We ran DFT (LDA) on Hg4O2TeS (space group Cm, No. 8) (remark: doubtful: it includes the strain energy of another functional's geometry) and found that its Hg2OS–Hg2OTe mixing energy (Cm endmembers as reference) is 0.888 meV per atom.